Calculated properties

K₂NaIrH₆ (space group Fm3̄m) by HSE06 => calculated widest DOS gap near the Fermi level EF 3.886 eV, calculated ε(lowest unoccupied) − ε(highest occupied) 3.886 eV
Hf₂Ti₃Rh (space group R3̄m), cobalt substituting for rhodium (Co_Rh), substituted fraction x = 1/4 by LDA => electronic DOS in a window of about ±0.4 eV centered on the Fermi energy 1.214 states/eV per atom
PdNiZnIn (space group F4̄3m), (110)-oriented surface, 8.7 Å thick film by HSE06 => electronic DOS in a window of about ±0.2 eV centered on the Fermi energy 0.373 states/eV per atom
CsAsH (space group C2/m), (010) surface, 11.3 Å film by PBEsol => E_vac − E_VBM 2.13 eV
MgCd₇Te₈ (space group R3m), selenium substituting for tellurium (Se_Te) (site 2 of 8), substituted fraction x = 1/24 by r2SCAN+rVV10+SOC (remark: doubtful: it includes the strain energy of another functional's geometry) => energy of substitution -0.35 eV
ScPt₇ (space group Fm3̄m) by HISS => electronic DOS in a window of about ±0.4 eV centered on the Fermi energy 0.680 states/eV per atom
RbLiBr₂ (space group P4/nmm), (100)-oriented surface, 10.0 Å thick film by PBEsol => EA 1.95 eV
C2BiO3 (space group C2/m) by OFR2 => calculated widest DOS gap near the Fermi level EF 2.175 eV, calculated ε(lowest unoccupied) − ε(highest occupied) 2.175 eV
Zr₃Ti₂S₁₀ (space group C2/m), ultrathin sheet, layer count 2 by MS1 => EA 5.54 eV
monoclinic aluminium niobate, ruthenium substituting for niobium (Ru_Nb), substituted fraction x = 1/6 by r²SCAN => cell spin magnetic moment 3 Bohr magnetons, largest local magnetic moment (spin contribution) 1.522 Bohr magnetons
Cs₃K₂AgSb₂ (space group R3̄m), cadmium substituting for silver (Cd_Ag), substituted fraction x = 1/4 by TASK (remark: doubtful) => cell spin magnetic moment 0.999 Bohr magnetons
BeZnS₂, thin (010)-oriented layer, thickness ≈ 12 Å, indexed as {10-10} in the underlying hexagonal cell, Se substituted for the outermost S by MS-PBEl => calculated minimum direct band gap 3.198 eV